amorphous InGaZnO4 of low density (5.53 g/cm³), O atom (neighbours Ga at 1.84 Å (which has 4 O), Zn at 1.96 Å (4 O), In at 2.15 Å (5 O)), defect-free, quenched sample 4, 1 eV broadening, energy scale calibrated to ZnO's measured peak | LAK with a full core hole on r2SCAN geometries (remark: not checked against measurements; a learned potential made the glass) | oxygen K-edge photoabsorption cross section at peak 1 of 4 1.05 Mb | σ_peak (O K-edge, 2nd of 4 peaks) 0.75 Mb | O K-edge absorption cross section at the 3rd of 4 peaks 0.52 Mb | O K-edge NEXAFS peak height (absolute cross section, 4th of 4 peaks) 0.45 Mb